First-principles data

Q: What does r2SCAN+rVV10 give for the reaction Si-H + H2O → Si-OH + H2 of one molecule with one Si-H bond in a-SiN:H with 20 at.% H (Si44N62H26 model) (at one 1.49 Å bond picked for a low transition state, with the attacked Si bonded to 1 H and 3 N, and the leaving H to 1 Si) (remark: not checked against measurements; the glass is a bond-switching model)?
A: The energy of the unreacted molecule adjacent to the bond vs. the isolated molecule and guest-free glass is 0.11 eV.

Task: estimate the PBE0-D3(BJ) on r2SCAN+rVV10 geometries result for the reaction Si-O + H2O → Si-OH + H-O of one molecule with one Si-O bond in P-doped amorphous SiO2 (PSG) with eight Si atoms for every P atom (simulation cell Si32P4O74) (at one 1.65 Å bond picked for a low product, with the attacked Si bonded to 4 O, and the leaving O to 1 P and 1 Si at an angle of 130° to the bond) (remark: not checked against measurements; the glass is a bond-switching model).
Answer: energy of the unreacted molecule adjacent to the bond vs. the isolated molecule and guest-free glass -0.39 eV

Q: What does r2SCAN on r2SCAN+rVV10 geometries give for the reaction B-O + NH3 → B-NH2 + H-O of one molecule with one B-O bond in borosilicate glass with four B to 15 Si (modelled as Si30B8O72) (at one 1.36 Å bond picked as typical, with the attacked B bonded to 3 O, and the leaving O to 1 B and 1 Si at an angle of 125° to the bond) (remark: not checked against measurements; the glass is a bond-switching model)?
A: The energy of the unreacted molecule adjacent to the bond vs. the isolated molecule and guest-free glass is -0.68 eV.

Task: estimate the r2SCAN on r2SCAN+rVV10 geometries result for the reaction Si-CH3 + HCl → Si-Cl + CH4 of one molecule with one Si-CH3 bond in organosilica glass (SiCOH) with Si:CH3 = 3:2 (model composition Si27C18O45H54) (at one 1.83 Å bond picked for a low transition state, with the attacked Si bonded to 3 O and 1 C, and the leaving C to 3 H and 1 Si at angles of 111°, 111° and 111° to the bond) (remark: not checked against measurements; the glass is a bond-switching model).
Answer: energy of the unreacted molecule adjacent to the bond vs. the isolated molecule and guest-free glass 0.02 eV

Task: estimate the PBE0-D3(BJ) on r2SCAN+rVV10 geometries result for the reaction Sr-O + H2O → Sr-OH + H-O of one molecule with one Sr-O bond in amorphous SrTiO3 (at one 2.59 Å bond picked as typical, with the attacked Sr bonded to 7 O, and the leaving O to 1 Ti and 3 Sr at angles of 106°, 110° and 118° to the bond) (remark: not checked against measurements; a learned potential made the glass; other bonds change too; the search is unsure in glasses with a metal).
Answer: energy of the unreacted molecule adjacent to the bond vs. the isolated molecule and guest-free glass -0.21 eV

Task: estimate the rev-vdW-DF2 on r2SCAN+rVV10 geometries result for the reaction Si-H + HF → Si-F + H2 of one molecule with one Si-H bond in a-SiC:H with 42 at.% H (modeled as Si40C44H60) (at one 1.51 Å bond picked as typical, with the attacked Si bonded to 1 H and 3 C, and the leaving H to 1 Si) (remark: not checked against measurements; the glass is a bond-switching model).
Answer: energy of the unreacted molecule adjacent to the bond vs. the isolated molecule and guest-free glass -0.30 eV

Q: What does PBE0-D3(BJ) on r2SCAN+rVV10 geometries give for the reaction Ta-O + NH3 → Ta-NH2 + H-O of one molecule with one Ta-O bond in a-Ta2O5 (at one 2.02 Å bond picked as typical, with the attacked Ta bonded to 6 O, and the leaving O to 2 Ta at an angle of 167° to the bond) (remark: not checked against measurements; a learned potential made the glass; other bonds change too; the search is unsure in glasses with a metal)?
A: The energy of the unreacted molecule adjacent to the bond vs. the isolated molecule and guest-free glass is -0.85 eV.

Task: estimate the rev-vdW-DF2 on r2SCAN+rVV10 geometries result for the reaction Al-O + H2 → Al-H + H-O of one molecule with one Al-O bond in amorphous Al2O3 (at one 1.79 Å bond picked as typical, with the attacked Al bonded to 5 O, and the leaving O to 3 Al at angles of 121° and 129° to the bond) (remark: not checked against measurements; a learned potential made the glass; the search is unsure in glasses with a metal).
Answer: energy of the unreacted molecule adjacent to the bond vs. the isolated molecule and guest-free glass 1.06 eV